{"compound": "Au2BaLa", "space_group": "Pmn21, orthorhombic", "method": "DFT-r2SCAN", "elastic modulus c44 [GPa]": 13.7, "elastic modulus c55 [GPa]": 18.3, "elastic modulus c66 [GPa]": 17.1}